When one impact of a neutral 25 eV Xe atom on Si(100)-(2×1) with Cl-saturated dimers (1 Cl on each dimer Si) (perpendicular incidence, path 1.91 Å from one Si lying 1.2 Å below the top and 0.14 Å from a second Si lying 2.5 Å below the top, slab temperature 0 K, at the time of largest force on the projectile) is calculated with r2SCAN+rVV10 on r2SCAN geometries (remark: not checked against measurements; one trajectory, not a mean), the potential energy with respect to the substrate at rest and the projectile at infinite separation is 9.01 eV.